crystal & space group & theory & result \\
\hline
YFe₂Si₂ (yttrium iron silicide) & I4/mmm & r²SCAN & bulk modulus B0 130 GPa \\
Sc₄AuTe₂ (scandium gold telluride) & I4/mcm & GGA-PBE & mass density 6.13 g cm⁻³; cohesive energy Ec 4.29 eV per atom; D(EF) 0.98 per eV per atom \\
KMnGa₂As (potassium manganese gallium arsenide) & P4/nmm & GGA-PBE & maximum on-site magnetic moment 3.64 μ_B; magnetisation μ0M 0.00 T; magnitude of the spin polarisation of the Fermi-level density of states 0.0 %; energy gain of the FM state over the most stable alternative spin configuration -324 meV per magnetic atom \\
RbLuMg3Se5 & R3m & r2SCAN+rVV10 & mean atomic volume 27.2 Å3/atom \\
(H₃O)HS₂O₃Cl₄ & P2₁ & r2SCAN+D4 & mass density 1.75 g cm⁻³; energy relative to the most stable decomposition products 44 meV per atom \\
Zr₆NiGa₂ intermetallic & P6̄2m & r²SCAN & mean atomic volume 19.9 Å3/atom \\
TlCdO₂F & R3̄m & rev-vdW-DF2 & mean atomic volume 15.2 Å3/atom \\
RbGeH₃ & R3m & r2SCAN+rVV10 & mean atomic volume 17.4 Å3/atom \\
CuCo(CO₃)₂ & P1̄ & r²SCAN & heat of formation -1.27 eV per atom \\
Cu2ZnI4 & I-4 & r2SCAN+rVV10 & mean atomic volume 30.2 Å3/atom \\
diaspore-type Fe(OH)F & - & r²SCAN & calculated VBM–CBM gap 1.03 eV \\
Tl₂Cu₃FeSe₄ (thallium copper iron selenide) & P4₂/mcm & r2SCAN+rVV10 & heat of formation -0.37 eV per atom \\